{"compound": "Ba₄ZrSe₆", "space_group": "#167", "method": "r2SCAN+rVV10", "K/G": 1.68, "longitudinal wave velocity [km s⁻¹]": 3.81, "shear wave velocity [km s⁻¹]": 2.19, "average elastic wave velocity v_m [km s⁻¹]": 2.44, "characteristic Debye temperature Θ [K]": 229, "κ_ph,min [W/mK]": 0.46}
{"compound": "Cs₂LiVCl₆", "space_group": "#164", "method": "r2SCAN+U+rVV10", "K/G": 1.85, "longitudinal wave velocity [km s⁻¹]": 3.17, "shear wave velocity [km s⁻¹]": 1.78, "average elastic wave velocity v_m [km s⁻¹]": 1.98, "characteristic Debye temperature Θ [K]": 198, "κ_ph,min [W/mK]": 0.42}
{"compound": "Ti2Ni2AlBi", "space_group": "I-42d", "method": "r2SCAN", "K/G": 1.74, "longitudinal wave velocity [km s⁻¹]": 5.54, "shear wave velocity [km s⁻¹]": 3.16, "average elastic wave velocity v_m [km s⁻¹]": 3.51, "characteristic Debye temperature Θ [K]": 408, "κ_ph,min [W/mK]": 1.0}
{"compound": "MgMnSc₂O₆", "space_group": "#148", "method": "r2SCAN+U", "K/G": 1.61, "longitudinal wave velocity [km s⁻¹]": 7.95, "shear wave velocity [km s⁻¹]": 4.64, "average elastic wave velocity v_m [km s⁻¹]": 5.14, "characteristic Debye temperature Θ [K]": 698, "κ_ph,min [W/mK]": 2.0}
{"compound": "MnGe (manganese monogermanide)", "space_group": "#12", "method": "r2SCAN", "remark": "metallic, and in good metals electrons carry most of the heat", "K/G": 1.50, "longitudinal wave velocity [km s⁻¹]": 4.54, "shear wave velocity [km s⁻¹]": 2.70, "average elastic wave velocity v_m [km s⁻¹]": 2.99, "characteristic Debye temperature Θ [K]": 352, "κ_ph,min [W/mK]": 0.86}
{"compound": "C7H8ClNO6", "space_group": "P-1", "method": "r2SCAN+rVV10", "K/G": 2.50, "longitudinal wave velocity [km s⁻¹]": 3.81, "shear wave velocity [km s⁻¹]": 1.94, "average elastic wave velocity v_m [km s⁻¹]": 2.18, "characteristic Debye temperature Θ [K]": 308, "κ_ph,min [W/mK]": 0.96}
{"compound": "MgPt7Bi2P2", "space_group": "I4/mmm", "method": "r2SCAN", "remark": "metallic, and in good metals electrons carry most of the heat", "K/G": 2.79, "longitudinal wave velocity [km s⁻¹]": 3.96, "shear wave velocity [km s⁻¹]": 1.95, "average elastic wave velocity v_m [km s⁻¹]": 2.19, "characteristic Debye temperature Θ [K]": 245, "κ_ph,min [W/mK]": 0.62}
{"compound": "ZrTiCo2", "space_group": "Fm-3m", "method": "r2SCAN", "remark": "metallic, and in good metals electrons carry most of the heat", "K/G": 2.03, "longitudinal wave velocity [km s⁻¹]": 5.75, "shear wave velocity [km s⁻¹]": 3.13, "average elastic wave velocity v_m [km s⁻¹]": 3.50, "characteristic Debye temperature Θ [K]": 422, "κ_ph,min [W/mK]": 1.1}